Calculated properties

r²SCAN+D3(BJ) run on Sn2SiGe3 (I-4m2) (remark: doubtful: it includes the strain energy of another functional's geometry) finished: formation enthalpy = 0.07 eV/atom
r²SCAN+D3(BJ) run on Au3Te6BrCl2 (P1) finished: formation enthalpy = -0.31 eV/atom
vdW-DF3-opt1 run on Cd3HgSe2S2 (Amm2) (remark: doubtful: it includes the strain energy of another functional's geometry) finished: formation enthalpy = -0.53 eV/atom
PET-MAD-S 1.6+D3(BJ) (machine-learned potential) run on LuClBr2 (C2/m) finished: formation enthalpy = -2.40 eV/atom
PET-MAD-S 1.6 (machine-learned potential) run on Sc2GaF9 (P-3m1) finished: formation enthalpy = -3.82 eV/atom
BEEF-vdW run on wurtzite-derived BeSiN2 (remark: doubtful: it includes the strain energy of another functional's geometry) finished: formation enthalpy = -1.20 eV/atom
DFT-PBEsol run on ZrCuSi (Pnma) finished: formation enthalpy = -0.74 eV/atom
DFT (LDA) run on MnAu2Ag6 (C2/m) (remark: doubtful: it includes the strain energy of another functional's geometry) finished: formation enthalpy = 0.10 eV/atom
r²SCAN+D3(BJ) run on HfZr3S8 (P2/m), sheet, 1 layer finished: formation enthalpy = -1.80 eV/atom
DFT-PBEsol run on MgHfZrZn (P4mm) finished: formation enthalpy = -0.09 eV/atom
PET-MAD-S 1.6 (machine-learned potential) run on Pt3Pd2Ga (C2/m) finished: formation enthalpy = -0.28 eV/atom
r²SCAN+SOC run on Pt6Cu5Al (Cmmm) (remark: doubtful: it includes the strain energy of another functional's geometry) finished: formation enthalpy = -0.35 eV/atom